Simulation summary

crystal & space group & method & result \\
\hline
trigonal TiTa$_{2}$Si$_{3}$C$_{6}$ & P3m1 & MACE-MPA-0 (machine-learned potential) & shear modulus (Hill average) 70.52 GPa; Young's modulus (Hill average) 184.9 GPa; elastic constant C11 284.1 GPa; elastic constant C12 116.5 GPa; elastic constant C13 97.55 GPa; elastic constant C33 280.0 GPa \\
orthorhombic Ni$_{2}$Pt$_{3}$Co$_{3}$ & Fmmm & PET-OMat-S (machine-learned potential) & shear modulus (Hill average) 100.8 GPa; Young's modulus (Hill average) 257.2 GPa; highest zone-centre vibration of the computed cell 252.9 cm⁻¹; Poisson's ratio (Hill average) 0.275; longitudinal speed of sound in a polycrystal 4.784 km/s; transverse speed of sound in a polycrystal 2.664 km/s \\
rhombohedral Sn$_{4}$CdS$_{5}$ & R-3m & MACE-MPA-0 (machine-learned potential) & shear modulus (Hill average) 18.36 GPa; Young's modulus (Hill average) 50.09 GPa; elastic constant C11 79.84 GPa; elastic constant C12 49.02 GPa; elastic constant C13 52.72 GPa; elastic constant C33 84.67 GPa \\
SrHfPt & P4/nmm & SevenNet-l3i5 (machine-learned potential) & shear modulus (Hill average) 14.62 GPa; Young's modulus (Hill average) 40.51 GPa; elastic constant C11 71.80 GPa; elastic constant C12 48.13 GPa; elastic constant C13 48.80 GPa; elastic constant C33 99.37 GPa \\
trigonal ZrCu$_{2}$P$_{2}$ & P-3m1 & PET-OMAD-S (machine-learned potential) & shear modulus (Hill average) 45.23 GPa; Young's modulus (Hill average) 121.6 GPa; elastic constant C11 224.8 GPa; elastic constant C12 88.68 GPa; elastic constant C13 82.26 GPa; elastic constant C33 218.6 GPa \\
rhombohedral In$_{4}$BAs$_{4}$Sb & R3m & PET-MAD-S 1.6 (machine-learned potential) & shear modulus (Hill average) 28.77 GPa; Young's modulus (Hill average) 74.23 GPa; elastic constant C11 97.32 GPa; elastic constant C12 37.85 GPa; elastic constant C13 33.41 GPa; elastic constant C33 128.6 GPa \\
orthorhombic MgCa$_{2}$Se$_{3}$ & Immm & PET-MAD-S 1.6 (machine-learned potential) & shear modulus (Hill average) 36.10 GPa; Young's modulus (Hill average) 88.79 GPa; Poisson's ratio (Hill average) 0.230; longitudinal speed of sound in a polycrystal 5.148 km/s; transverse speed of sound in a polycrystal 3.050 km/s; elastic Debye temperature 347.0 K \\
Rb2CuAuC4 & Pmmm & PET-OMat-S (machine-learned potential) & shear modulus (Hill average) 12.90 GPa; Young's modulus (Hill average) 33.81 GPa; highest zone-centre vibration of the computed cell 1986 cm⁻¹; energy of mixing from RbCuC2 and RbAuC2 in the P42/mmc structure 0.438 meV/atom; Poisson's ratio (Hill average) 0.311; longitudinal speed of sound in a polycrystal 3.559 km/s \\